Simulation summary

Q: What does optB88-vdW give for Ru₂ScP₂ in I4/mmm?
A: The density of states within about 0.2 eV of the Fermi level is 0.411 states/eV per atom.

Task: estimate the PBEsol result for NbPtAg4 in F-43m.
Answer: density of states within about 0.2 eV of the Fermi level 0.703 states/eV per atom

Task: estimate the LDA result for MoP2 in Cmc21 (+2% biaxial strain in the (100) plane).
Answer: volume 14.6 Å³ per atom

Task: estimate the HSE06 result for Ba₂SH₂ in I4/mmm.
Answer: lattice constant a 4.069 Å, lattice constant c 13.73 Å, density 4.510 g/cm³ and mean distance to the nearest neighbour 2.769 Å

Q: What does PBEsol give for Al₄CuPt₂ in P4/mmm?
A: The elastic constant C33 is 192.7 GPa, the elastic constant C44 is 78.34 GPa, the Poisson's ratio (Hill average) is 0.350, the longitudinal speed of sound in a polycrystal is 5.048 km/s, the transverse speed of sound in a polycrystal is 2.423 km/s and the elastic Debye temperature is 328.1 K.

Task: estimate the PBEsol+DMFT result for PbNiCu₂O₄ in P2/m (remark: not the ground state).
Answer: theoretical band gap 0.20 eV

Q: What does PET-OMAD-S (machine-learned potential) give for In3Ga2N4As in R3m (+0.75% uniaxial strain along [0001]) (remark: without LO-TO splitting)?
A: The top optical phonon is 643 cm⁻¹.

Q: What does r2SCAN give for Rh₃Ru in Pmmm?
A: The resistivity at 300 K is 8.0 μΩ cm.